{"formula": "C7Si6Ti", "sg": "R3m", "case": "biaxially strained by +1.5% in the (0001) plane, cell otherwise fixed", "xc": "GFN1-xTB (tight binding)", "electron band mass [m₀]": 1.64}